The (001) face of V₃Cr₂ in I4/mmm (7.3 Å slab) was studied in r2SCAN, where its surface energy γ equals 2.77 J m⁻².

Within GW (G0W0 from PBEsol), MgLaNO in Pca2₁ is found to have a theoretical direct band gap of 2.470 eV.

SnSiS₂Te₂ in P2₁ was studied in LAK, where its median of the optical transition energies equals 5.167 eV.

Within HSE06, a neutral Ti vacancy (site 1 of 2) in Ti3SiO8 in P2/m (48-atom cell) is found to have a theoretical widest DOS gap near the Fermi level EF of 1.595 eV, a theoretical ε(lowest unoccupied) − ε(highest occupied) of 0.091 eV, a total spin magnetic moment of the cell of 4 μB and a highest spin moment of any atom of 0.773 μB.

Ca₃AlO in Pm3̄m was studied in LDA (VWN), where its average DOS within approximately ±0.4 eV of the Fermi level equals 0.578 states/eV per atom.

Within LDA, the (010) face of Ga₂AlB₂As₅ in Cm (5.6 Å slab) (remark: doubtful: it includes the strain energy of another functional's geometry) is found to have a surface energy γ of 0.96 J m⁻².

Within r2SCAN+rVV10, an ultrathin sheet of Ti₂MnTe₆ in C2/m (thickness of 2 layers) is found to have a workfunction of 5.04 eV.

Within HISS+SOC, the (112̄0) face of Y₃Sb₂Se in P3̄m1 (8.5 Å slab) (remark: doubtful: it includes the strain energy of another functional's geometry) is found to have a surface energy γ of 1.06 J m⁻².

The (100) face of BaGa₄ in I4/mmm (6.8 Å slab) was studied in PBEsol, where its average DOS within approximately ±0.2 eV of the Fermi level equals 0.527 states/eV per atom.

Ti₂CoCu₃Al₂ in Pm was studied in PBEsol+DMFT, where its maximum PM-phase persistent d-shell moment equals 0.342 μB and its maximum equal-time d-shell moment equals 1.681 μB.

Within LDA, the (110) face of WCr₄ in I4/m (9.2 Å slab) (remark: doubtful: it includes the strain energy of another functional's geometry) is found to have a surface energy γ of 3.71 J m⁻².

Within r2SCAN, hafnium on the scandium site (Hf_Sc) (site 2 of 4) in Sc₉ZrIn₂ in P4/mmm (11.1% Hf doping) is found to have a lattice constant a of 4.514 angstrom, a c of 13.72 angstrom, a mean dopant-site bond length (CN = 12) of 3.165 angstrom and a volumetric strain based on volume per atom of -1.154 %.

Within r2SCAN, ZnCu₂Ag₁₂ in Immm is found to have a theoretical bandgap energy of 0.00 eV.

Hf₃TaSe₈ in P3̄m1 was studied in r2SCAN+D3(BJ), where its lattice constant a equals 3.689 angstrom and its c equals 24.84 angstrom.

Within HSE06, the (100) face of KInTe₂ in I4/mcm (17.1 Å slab) is found to have an electron affinity of 3.84 eV.

Within r2SCAN+SOC, the (110) face of SrSn₄ in Cmcm (13.7 Å slab) is found to have a workfunction of 3.43 eV.

Within PET-MAD-S 1.6+D3(BJ) (machine-learned potential), BaAuSbTe₃ in P2₁/m is found to have a wavenumber of the lowest-lying optical phonon at the Brillouin zone centre (negative if imaginary) of 21.38 cm⁻¹.

Within MACE-MPA-0 (machine-learned potential), the (100) surface of HfCo2Ga5 in I4/mmm (7.8 Å film) is found to have a surface energy γ of 1.40 J m⁻².

Within r2SCAN+SOC, the neutral magnesium vacancy (V_Mg) (next to 6 Mg, 4 Pt and 2 Zr) in Mg₃ZrPt₂ in Pmc2₁ (24-atom supercell) is found to have an average DOS within approximately ±0.4 eV of the Fermi level of 0.497 states/eV per atom.

The (100) surface of Ta2CoSi2 in C2/m (16.8 Å film) was studied in HSE06, where its average DOS within approximately ±0.2 eV of the Fermi level equals 0.324 states/eV per atom.

Within r2SCAN, the (101̄0) face of BaPt₃ in R3̄m (7.9 Å slab) is found to have a mean nearest-neighbor separation of 2.682 angstrom, a film thickness t from the outermost nuclear positions of 7.699 angstrom and a smallest interatomic separation of 2.544 angstrom.

Within PBEsol, Ag₃Au₃In₂ in C2 is found to have a ΔEf of -0.13 eV/atom.

Within HSE06, the (10-10) surface of Sc3Rh4Cu in R-3m (6.4 Å film) is found to have an average DOS within approximately ±0.2 eV of the Fermi level of 0.360 states/eV per atom.

Within HSE06, the (101̄1) face of Pt₂Sn₃ in R3̄c (8.3 Å slab) (remark: doubtful) is found to have an average DOS within approximately ±0.2 eV of the Fermi level of 0.394 states/eV per atom.

The neutral gallium vacancy (V_Ga) in GaAlSe₃ in R3c (relative to the pure elements, supercell of 30 atoms) was studied in r2SCAN (remark: doubtful), where its defect formation energy equals 3.70 eV.

Within HSE06, Np₄SO₃ in Pm3̄m is found to have a magnetization M of 2.14 μB per atom.

Sb substituting for Te (site 3 of 4) in MgCd5Se2Te4 in P3m1 (1 in 12) was studied in r2SCAN+rVV10 (remark: doubtful: it includes the strain energy of another functional's geometry), where its substitution energy E_sub equals 2.34 eV.

Within PBEsol, the (010) surface of GeSiO4 in Cmmm (12.3 Å film) is found to have an electron affinity of 5.49 eV.

The neutral tin vacancy (V_Sn) (site 1 of 3) in Pb₅Sn₃SeTe₇ in Cm (48-atom supercell) was studied in r2SCAN-L, where its theoretical widest DOS gap near the Fermi level EF equals 0.747 eV and its theoretical ε(lowest unoccupied) − ε(highest occupied) equals 0.000 eV.

The (100) face of RbNaSe in P4/nmm (9.6 Å slab) was studied in PBEsol+D3(BJ), where its theoretical direct band gap equals 1.778 eV.

Within PBEsol, the (100) surface of HfCrN in P4/nmm (9.3 Å film) (remark: doubtful) is found to have a mean nearest-neighbor separation of 2.053 angstrom, a film thickness t from the outermost nuclear positions of 7.822 angstrom and a smallest interatomic separation of 1.969 angstrom.

Within N12, phosphorus on the nitrogen site (P_N) (site 2 of 4) in Zr₇C₃N₄ in Cm (1 in every 12 substituted) is found to have an average DOS within approximately ±0.4 eV of the Fermi level of 0.252 states/eV per atom.